- Hf1 Mn1 N2 (No. 156), using the ZnHfN$_{2}$ cell parameters: PBEsol lowest zone-centre optic mode frequency (negative when imaginary) 98.76 cm⁻¹
- Co2B (C2/m): PBEsol lowest zone-centre optic mode frequency (negative when imaginary) 194.4 cm⁻¹